DFT results

* B in fcc Ir (at the Σ3 (111)[1$\bar{1}$0] coherent twin STGB), interstitial, 3.12 solute atoms/nm²: r2SCAN (remark: the solute's site lies off the boundary plane) smallest distance between an boron atom and any iridium atom 2.05 Å, Bader charge on the boron solute 0.40 e, normal expansion relative to the clean grain boundary 0.16 Å